Simulation summary

## cubic GaAs, substitutional tantalum impurity at the gallium site, charge 0, spin 1, about Td symmetry, nucleus: Ga with 4 As at 2.45 Å, 8.03 Å from the atom with the most spin, mean of 12 alike
PBEsol on HSE06 geometries results
net spin on the atom (in its Voronoi cell): 0.002 electrons

## hexagonal La<sub>2</sub>O<sub>3</sub> in P-3m1, trigonal, substitutional strontium impurity at the lanthanum site next to a substitutional yttrium impurity at the lanthanum site, charge 0, spin 1/2, about C1 symmetry, nucleus: La with 7 O at 2.32 to 2.85 Å, 2.85 Å from the atom with the most spin
PBEsol on HSE06 geometries results
remark: a lower, rearranged state exists
net spin on the atom (in its Voronoi cell): 0.007 electrons

## ZB InP, indium-on-phosphorus antisite, charge +2, spin 1, about C3v symmetry, nucleus: In with 4 P at 2.55 to 2.59 Å, 6.3 Å from the atom with the most spin, mean of 3 alike
hybrid DFT (HSE06) results
remark: the ground state is unsure
net spin on the atom (in its Voronoi cell): 0.011 electrons
net s spin on the atom (in its PAW sphere): 0.002 electrons
net p spin on the atom (in its PAW sphere): 0.009 electrons
net d spin on the atom (in its PAW sphere): 0.003 electrons

## zircon-type HfSiO<sub>4</sub>, substitutional fluorine impurity at the oxygen site next to a substitutional titanium impurity at the hafnium site, charge -1, spin 1, about Cs symmetry, nucleus: Si with 4 O at 1.61 to 1.64 Å, 3.61 Å from the atom with the most spin
DD-PBE0 on HSE06 geometries results
net spin on the atom (in its Voronoi cell): 0.002 electrons

## cubic Y<sub>2</sub>O<sub>3</sub>, substitutional fluorine impurity at the oxygen site next to a substitutional fluorine impurity at the oxygen site, charge +1, spin 1/2, about C1 symmetry, nucleus: Y with 4 O at 2.19 to 2.30 Å and 2 F at 2.32 to 2.42 Å, with the most spin
DD-PBE0 on HSE06 geometries results
remark: this charge is never the stable one
net spin on the atom (in its Voronoi cell): 0.147 electrons

## ferroelectric orthorhombic HfO<sub>2</sub>, substitutional yttrium impurity at the hafnium site next to a hydrogen interstitial defect, charge +1, spin 1/2, about C1 symmetry, nucleus: Hf with 7 O at 2.09 to 2.25 Å, 2.1 Å from the atom with the most spin
hybrid DFT (HSE06) results
remark: the electron may be partly the host's own
net spin on the atom (in its Voronoi cell): -0.010 electrons
net s spin on the atom (in its PAW sphere): -0.001 electrons
net p spin on the atom (in its PAW sphere): -0.001 electrons
net d spin on the atom (in its PAW sphere): -0.010 electrons

## Hf1 O4 Zr1 in Pc, monoclinic, substitutional fluorine impurity at the oxygen site next to a substitutional titanium impurity at the hafnium site, polar orthorhombic phase, Hf and Zr in alternate (001) planes, charge 0, spin 1/2, on the O site with 2 Hf and 1 Zr at a mean 2.11 Å, about C1 symmetry, nucleus: F with 1 Ti at 2.15 Å, 1 Hf at 2.27 Å and 1 Zr at 2.29 Å, part of the defect, 2.15 Å from the atom with the most spin
PBEsol on HSE06 geometries results
net spin on the atom (in its Voronoi cell): 0.016 electrons

## tetragonal GeO<sub>2</sub>, substitutional molybdenum impurity at the germanium site, charge +1, spin 1/2, about D2h symmetry, nucleus: Mo with 6 O at 1.92 to 1.94 Å, part of the defect and with the most spin
hybrid DFT (HSE06) results
net spin on the atom (in its Voronoi cell): 0.823 electrons
net s spin on the atom (in its PAW sphere): 0.005 electrons
net d spin on the atom (in its PAW sphere): 0.776 electrons
net f spin on the atom (in its PAW sphere): 0.002 electrons

## antiferrodistortive SrTiO<sub>3</sub>, substitutional silver impurity at the titanium site, charge -1, spin 1, about C1 symmetry, nucleus: Ti with 6 O at 1.88 to 2.05 Å, 3.93 Å from the atom with the most spin, mean of 2 alike
PBEsol on HSE06 geometries results
remark: some of the distortion may be the host's own
net spin on the atom (in its Voronoi cell): 0.023 electrons

## monoclinic Ga<sub>2</sub>O<sub>3</sub>, substitutional iron impurity at the gallium site next to a substitutional magnesium impurity at the gallium site, charge 0, spin 2, on the Ga site with 6 O at a mean 2.00 Å and the Ga site with 6 O at a mean 2.00 Å, about C1 symmetry, nucleus: Fe with 6 O at 1.79 to 2.10 Å, part of the defect and with the most spin
hybrid DFT (HSE06) results
net spin on the atom (in its Voronoi cell): 3.631 electrons
net s spin on the atom (in its PAW sphere): 0.016 electrons
net p spin on the atom (in its PAW sphere): 0.024 electrons
net d spin on the atom (in its PAW sphere): 3.564 electrons

## zinc-blende GaP in F-43m, cubic, substitutional oxygen impurity at the phosphorus site next to a substitutional silicon impurity at the gallium site, charge -1, spin 1/2, about C1 symmetry, nucleus: Ga with 4 P at 2.37 to 2.39 Å, 7.09 Å from the atom with the most spin
PBEsol on HSE06 geometries results
remark: this charge is never the stable one
net spin on the atom (in its Voronoi cell): 0.034 electrons

## 3C-SiC, substitutional gallium impurity at the silicon site, 3C polytype, charge 0, spin 1/2, about C3v symmetry, nucleus: Si with 4 C at 1.87 to 1.89 Å, 4.9 Å from the atom with the most spin, mean of 3 alike
PBEsol on HSE06 geometries results
net spin on the atom (in its Voronoi cell): 0.007 electrons

## rutile SnO<sub>2</sub> in P4<sub>2</sub>/mnm, tetragonal, substitutional osmium impurity at the tin site, charge +1, spin 3/2, about D2h symmetry, nucleus: Sn with 6 O at 2.05 to 2.11 Å, 3.21 Å from the atom with the most spin, mean of 2 alike
hybrid DFT (HSE06) results
net spin on the atom (in its Voronoi cell): 0.015 electrons
net s spin on the atom (in its PAW sphere): 0.014 electrons
net p spin on the atom (in its PAW sphere): 0.009 electrons
net d spin on the atom (in its PAW sphere): 0.003 electrons
net f spin on the atom (in its PAW sphere): 0.001 electrons

## Si-I, substitutional gallium next to a nickel interstitial defect, charge 0, spin 1/2, about Cs symmetry, nucleus: Si with 4 Si at 2.36 Å, 5.88 Å from the atom with the most spin, mean of 2 alike
r2SCAN on HSE06 geometries results
net spin on the atom (in its Voronoi cell): 0.018 electrons

## wurtzite GaN, substitutional cadmium impurity at the gallium site next to a substitutional tin impurity at the gallium site, charge +1, spin 1/2, about Cs symmetry, nucleus: Sn with 4 N at 2.02 to 2.05 Å, part of the defect, 5.2 Å from the atom with the most spin
r2SCAN on HSE06 geometries results
net spin on the atom (in its Voronoi cell): 0.001 electrons

## zinc-blende SiGe in F-43m, Ag on Si's site, an ordered alloy, charge -1, spin 1, about C3v symmetry, nucleus: Ge with 3 Si at 2.36 to 2.37 Å and 1 Ag at 2.44 Å, 2.44 Å from the atom with the most spin
r2SCAN on HSE06 geometries results
remark: the ground state is unsure
net spin on the atom (in its Voronoi cell): 0.010 electrons

## α-Al<sub>2</sub>O<sub>3</sub>, substitutional nickel impurity at the aluminum site, charge -1, spin 1, about C3 symmetry, nucleus: Ni with 6 O at 1.98 to 2.07 Å, part of the defect and with the most spin
r2SCAN on HSE06 geometries results
net spin on the atom (in its Voronoi cell): 1.662 electrons

## baddeleyite (ZrO<sub>2</sub>), substitutional rhodium impurity at the zirconium site, charge 0, spin 1/2, about C1 symmetry, nucleus: Zr with 7 O at 2.06 to 2.28 Å, 3.41 Å from the atom with the most spin
PBEsol on HSE06 geometries results
net spin on the atom (in its Voronoi cell): 0.003 electrons

## anatase TiO<sub>2</sub> in I4<sub>1</sub>/amd, tetragonal, substitutional cobalt impurity at the titanium site, charge -1, spin 2, about Cs symmetry, nucleus: Ti with 6 O at 1.92 to 1.99 Å, 3.7 Å from the atom with the most spin
r2SCAN on HSE06 geometries results
net spin on the atom (in its Voronoi cell): 0.026 electrons

## sinoite (Si<sub>2</sub>N<sub>2</sub>O), substitutional chromium impurity at the silicon site, charge -2, spin 2, about C1 symmetry, nucleus: Si with 1 O at 1.65 Å and 3 N at 1.65 to 1.76 Å, 3.03 Å from the atom with the most spin
r2SCAN on HSE06 geometries results
net spin on the atom (in its Voronoi cell): 0.015 electrons

## wurtzite AlN in P6<sub>3</sub>mc, hexagonal, substitutional magnesium impurity at the aluminum site next to a substitutional silicon impurity at the aluminum site, charge +1, spin 1/2, about C1 symmetry, nucleus: Si with 4 N at 1.74 to 1.79 Å, part of the defect, 3.78 Å from the atom with the most spin
hybrid DFT (HSE06) results
net spin on the atom (in its Voronoi cell): 0.000 electrons

## α-quartz SiO<sub>2</sub>, substitutional mercury impurity at the silicon site, charge -1, spin 1/2, about C2 symmetry, nucleus: Si with 4 O at 1.59 to 1.63 Å, 3.21 Å from the atom with the most spin, mean of 2 alike
r2SCAN on HSE06 geometries results
net spin on the atom (in its Voronoi cell): 0.001 electrons

## β-Si<sub>3</sub>N<sub>4</sub>, substitutional carbon impurity at the silicon site next to a substitutional hafnium impurity at the silicon site, charge -3, spin 1/2, about C1 symmetry, nucleus: Si with 4 N at 1.69 to 1.75 Å, 4.06 Å from the atom with the most spin
hybrid DFT (HSE06) results
net spin on the atom (in its Voronoi cell): 0.007 electrons
net s spin on the atom (in its PAW sphere): 0.002 electrons
net p spin on the atom (in its PAW sphere): 0.003 electrons
net d spin on the atom (in its PAW sphere): 0.001 electrons

## c-BN, substitutional silicon impurity at the boron site next to a nitrogen vacancy, charge -1, spin 1/2, about C1 symmetry, nucleus: Si with 3 N at 1.89 to 1.97 Å and 3 B at 2.00 to 2.14 Å, part of the defect, 2.14 Å from the atom with the most spin
r2SCAN on HSE06 geometries results
net spin on the atom (in its Voronoi cell): 0.184 electrons

## Mg1 O1 in Fm-3m, cubic, substitutional cobalt impurity at the magnesium site, charge 0, spin 3/2, about D2h symmetry, nucleus: Co with 6 O at 2.12 to 2.13 Å, part of the defect and with the most spin
DD-PBE0 on HSE06 geometries results
net spin on the atom (in its Voronoi cell): 2.752 electrons

## Ga1 In1 O4 Zn1 in P2/m, monoclinic, substitutional tungsten impurity at the gallium site, Ga and Zn ordered in rows, charge +1, spin 1, about Cs symmetry, nucleus: Ga with 5 O at 1.86 to 2.17 Å, 3.36 Å from the atom with the most spin, mean of 2 alike
hybrid DFT (HSE06) results
net spin on the atom (in its Voronoi cell): 0.003 electrons
net s spin on the atom (in its PAW sphere): 0.001 electrons
net p spin on the atom (in its PAW sphere): 0.001 electrons

## zircon-type ZrSiO<sub>4</sub>, substitutional fluorine impurity at the oxygen site next to a substitutional nitrogen impurity at the oxygen site, charge -1, spin 1/2, about Cs symmetry, nucleus: Si with 4 O at 1.61 to 1.63 Å, 3.67 Å from the atom with the most spin, mean of 2 alike
r2SCAN on HSE06 geometries results
remark: this charge is never the stable one
net spin on the atom (in its Voronoi cell): 0.006 electrons